Computed values

Formula	Symmetry	System	Method	Median mean free path of heat carriers [nm]	Median heat-carrier speed [km/s]	Median τ<sub>ph</sub> (heat carriers) [ps]
BaAgP	P63/mmc	at 600 K	r2SCAN+rVV10	10	1.9	5.2
Al<sub>4</sub>O<sub>7</sub>Sn	Pmn2<sub>1</sub>	evaluated at temperature T = 300 K	DFT-r2SCAN	85	2.9	28
CoNiO<sub>4</sub>Rh	P4<sub>1</sub>22	evaluated at temperature T = 600 K	r2SCAN+U	47	3.2	12
K<sub>2</sub>P<sub>2</sub>Si	Ibam	evaluated at temperature T = 600 K	r2SCAN+rVV10	5.9	3.1	1.9